{"formula": "aqueous reaction HF + H16GeO2Si9 (SMILES O[Si]1(O)[SiH]2[SiH2][SiH]3[SiH2][SiH]([SiH2]2)[SiH2][GeH]1[SiH2]3) → H17FGeO2Si9 (SMILES O[Si](O)(F)[SiH]1[SiH2][SiH]2[SiH2][GeH2][SiH2][SiH]([SiH2]2)[SiH2]1)", "case": "undissociated molecules at 1 mol/L in pure water, no explicit solvent", "xc": "PBE0-D3(BJ)/SMD//B3LYP-D4", "remark": "checked against only a few measurements; the continuum hydrates HF too weakly", "G(products) − G(reactants) at 25 °C [kJ mol⁻¹]": -77.3}
{"formula": "aqueous reaction with reactants SiHF₃ and S(O)₂(OH)(OOH) and products H₂SO₄ and SiF₃(OH)", "case": "undissociated molecules at 1 mol/L in pure water, no explicit solvent", "xc": "ωB97M-V/SMD//B3LYP-D4", "remark": "checked against only a few measurements", "G(products) − G(reactants) at 25 °C [kJ mol⁻¹]": -464.6, "electronic reaction energy ΔE [kJ mol⁻¹]": -470.1}
{"formula": "the aqueous reaction HOCl + GeH3(GeH3) → HCl + GeH2(OH)(GeH3)", "case": "undissociated molecules at 1 mol/L in pure water, no explicit solvent", "xc": "r²SCAN-D4/SMD//B3LYP-D4", "remark": "checked against only a few measurements", "G(products) − G(reactants) at 25 °C [kJ mol⁻¹]": -267.7}
{"formula": "aqueous HF + Si(OH)₃(Si(GeH₃)₃) reaction that gives SiF(OH)₃ + SiH(GeH₃)₃", "case": "undissociated molecules at 1 mol/L in pure water, no explicit solvent", "xc": "ωB97M-V/SMD//B3LYP-D4", "remark": "checked against only a few measurements; the continuum hydrates HF too weakly", "G(products) − G(reactants) at 25 °C [kJ mol⁻¹]": -148.9, "electronic reaction energy ΔE [kJ mol⁻¹]": -133.2}
{"formula": "SiH(CH₃)₂(OSiH₃) + H₃PO₄ → P(O)(OH)₂(OSiH(CH₃)₂) + SiH₃(OH) in water", "case": "undissociated molecules at 1 mol/L in pure water, no explicit solvent", "xc": "ωB97M-V/SMD//B3LYP-D4", "remark": "checked against only a few measurements", "G(products) − G(reactants) at 25 °C [kJ mol⁻¹]": 2.6, "electronic reaction energy ΔE [kJ mol⁻¹]": -3.3}
{"formula": "aqueous HF + B(NH₂)₂(NHB(NH₂)₂) reaction that gives BF(NH₂)₂ + B(NH₂)₃", "case": "undissociated molecules at 1 mol/L in pure water, no explicit solvent", "xc": "ωB97M-V/C-PCM//B3LYP-D4", "remark": "checked against only a few measurements", "G(products) − G(reactants) at 25 °C [kJ mol⁻¹]": -73.0}
{"formula": "H₃PO₄ + Hf(OH)(OSiH₃)₃ → P(O)(OH)₂(OHf(OH)(OSiH₃)₂) + SiH₃(OH) in water", "case": "undissociated molecules at 1 mol/L in pure water, no explicit solvent", "xc": "LC-ωPBE-D3(BJ)/SMD//B3LYP-D4", "remark": "checked against only a few measurements", "G(products) − G(reactants) at 25 °C [kJ mol⁻¹]": -7.8}
{"formula": "aqueous reaction with reactants H₂O and Ge(OH)₃(NHGeF₃) and products Ge(OH)₃(NH₂) and GeF₃(OH)", "case": "undissociated molecules at 1 mol/L in pure water, no explicit solvent", "xc": "LC-ωPBE-D3(BJ)/SMD//B3LYP-D4", "remark": "checked against only a few measurements", "G(products) − G(reactants) at 25 °C [kJ mol⁻¹]": -2.9}